{"formula": "Ga5As3Te3", "sg": "Pmm2", "case": "cadmium-on-gallium substitution (Cd_{Ga}) (next to 3 As and 1 Te), 1 out of 15", "xc": "PBEsol", "substitution energy [eV]": 0.40}
{"formula": "Ti3TaGa2N2", "sg": "P3m1", "case": "iron-on-gallium substitution (Fe_{Ga}) (next to 6 Ga and 6 Ti), 1 out of 8", "xc": "r²SCAN", "substitution energy [eV]": 1.35}
{"formula": "rock-salt InAs", "sg": "Fm-3m", "case": "Pt substituting for In, 1 in 16", "xc": "HSE06", "remark": "doubtful", "substitution energy [eV]": -0.96}
{"formula": "TaNbVC2", "sg": "R3m", "case": "silicon-on-carbon substitution (Si_{C}) (next to 3 Ta and 3 V), 1 out of 14", "xc": "PBEsol", "substitution energy [eV]": 2.82}
{"formula": "magnesium metasilicate post-perovskite", "sg": "Cmcm", "case": "nickel-on-silicon substitution (Ni_{Si}), 1 out of 6", "xc": "HSE06", "remark": "doubtful: two programs disagree under PBEsol", "substitution energy [eV]": 6.18}
{"formula": "LaZnSi", "sg": "P-6m2", "case": "Ag substituting for Zn, 1 in 8", "xc": "r2SCAN+SOC", "substitution energy [eV]": 0.49}
{"formula": "SrMgZn", "sg": "P-6m2", "case": "aluminum-on-zinc substitution (Al_{Zn}), 1 out of 12", "xc": "r2SCAN+D3(BJ)", "substitution energy [eV]": 0.05}
{"formula": "TaW3Mo4", "sg": "Pmmm", "case": "vanadium-on-tungsten substitution (site 2 of 2), 1 out of 12", "xc": "r2SCAN+SOC", "substitution energy [eV]": -0.24}
{"formula": "CaGa4O7", "sg": "C2/c", "case": "mercury-on-gallium substitution (Hg_{Ga}) (site 2 of 2), 1 out of 8", "xc": "PBEsol", "substitution energy [eV]": 5.96}
{"formula": "Rh5AuIn4", "sg": "P4/mmm", "case": "Ag substituting for Rh (next to 8 In and 6 Rh), 1 in 20", "xc": "r²SCAN", "substitution energy [eV]": 1.27}
{"formula": "Pd2B", "sg": "Pnnm", "case": "Al substituting for B, 1 in 8", "xc": "PET-MAD-S 1.6 (machine-learned potential)", "substitution energy [eV]": -0.24}
{"formula": "tetragonal zircon bismuth vanadium tetraoxide", "sg": "I41/amd", "case": "gallium-on-vanadium substitution (Ga_{V}), 1 out of 6", "xc": "BEEF-vdW", "substitution energy [eV]": 6.36}
{"formula": "Hf3Si3N8", "sg": "C2", "case": "indium-on-silicon substitution (In_{Si}) (site 2 of 2), 1 out of 6", "xc": "LDA", "remark": "doubtful: it includes the strain energy of another functional's geometry", "substitution energy [eV]": 2.50}
{"formula": "Hf5Si3", "sg": "P-31m", "case": "palladium-on-hafnium substitution (Pd_{Hf}) (15-fold site), 1 out of 30", "xc": "HSE06", "substitution energy [eV]": 1.02}
{"formula": "La6In2C", "sg": "Fm-3m", "case": "zinc-on-indium substitution (Zn_{In}), 1 out of 8", "xc": "PBEsol", "substitution energy [eV]": 1.24}
{"formula": "Ba2CaAl2As4", "sg": "P-1", "case": "mercury-on-aluminum substitution (Hg_{Al}), 1 out of 8", "xc": "HSE06", "substitution energy [eV]": 1.47}
{"formula": "trisilver arsenate", "sg": "P-43n", "case": "titanium-on-arsenic substitution (Ti_{As}), 1 out of 4", "xc": "r²SCAN", "substitution energy [eV]": -3.91}
{"formula": "Mo3Al8", "sg": "C2/m", "case": "lithium-on-aluminum substitution (Li_{Al}) (site 4 of 4), 1 out of 24", "xc": "PBEsol", "substitution energy [eV]": 1.11}
{"formula": "Sr3Ni4Cu4", "sg": "I-42m", "case": "Ca substituting for Sr, 1 in 9", "xc": "SG4", "remark": "doubtful: it includes the strain energy of another functional's geometry", "substitution energy [eV]": -0.15}
{"formula": "rhombohedral dibismuth tritelluride", "sg": "R-3m", "case": "arsenic-on-tellurium substitution (As_{Te}) (3-fold site), 1 out of 21", "xc": "PET-OMAD-S+D3(BJ) (machine-learned potential)", "substitution energy [eV]": 0.61}
{"formula": "2H-molybdenum(IV) telluride", "case": "lead-on-molybdenum substitution (Pb_{Mo}), 1 out of 8", "xc": "rVV10", "remark": "doubtful", "substitution energy [eV]": 3.08}
{"formula": "ZnPbTi4N2", "sg": "P-6m2", "case": "cobalt-on-titanium substitution (Co_{Ti}) (site 2 of 2), 1 out of 16", "xc": "rVV10", "substitution energy [eV]": 2.23}
{"formula": "In2AlSb3", "sg": "P1", "case": "Si substituting for Sb (next to 3 Al, 1 In and 2 Sb), 1 in 18", "xc": "PET-OMat-S (machine-learned potential)", "substitution energy [eV]": 0.67}
{"formula": "CaV2O5", "sg": "P21/m", "case": "iridium-on-calcium substitution (Ir_{Ca}), 1 out of 4", "xc": "r²SCAN", "substitution energy [eV]": 8.61}
{"formula": "MgZrAuAg", "sg": "F-43m", "case": "hafnium-on-zirconium substitution (Hf_{Zr}), 1 out of 8", "xc": "rMS-RPBEl", "remark": "doubtful: it includes the strain energy of another functional's geometry", "substitution energy [eV]": 0.22}
{"formula": "LaRu2AlO6", "sg": "Pmn21", "case": "yttrium-on-lanthanum substitution (Y_{La}), 1 out of 4", "xc": "WC", "remark": "doubtful: it includes the strain energy of another functional's geometry", "substitution energy [eV]": -0.30}
{"formula": "UAsTe", "sg": "P4/nmm", "case": "phosphorus-on-tellurium substitution (P_{Te}), 1 out of 8", "xc": "PET-OMat-S (machine-learned potential)", "substitution energy [eV]": 0.26}
{"formula": "Nb4ZnSnC2", "sg": "P-6m2", "case": "lithium-on-zinc substitution (Li_{Zn}), 1 out of 4", "xc": "PBEsol", "substitution energy [eV]": 1.09}
{"formula": "ScRh2Si2", "sg": "I4/mmm", "case": "Pt substituting for Rh, 1 in 10", "xc": "MACE-MPA-0 (machine-learned potential)", "substitution energy [eV]": 0.17}
{"formula": "Sn2PtS2Se4", "sg": "P3m1", "case": "P substituting for S (next to 3 Pt), 1 in 8", "xc": "rVV10", "substitution energy [eV]": 0.59}
{"formula": "A-type yttrium sesquioxide", "case": "erbium-on-yttrium substitution (Er_{Y}), 1 out of 12", "xc": "r²SCAN", "remark": "doubtful", "substitution energy [eV]": 0.63}
{"formula": "BaH4O2Br2", "sg": "C2/c", "case": "nitrogen-on-oxygen substitution (N_{O}), 1 out of 16", "xc": "r²SCAN", "substitution energy [eV]": 4.34}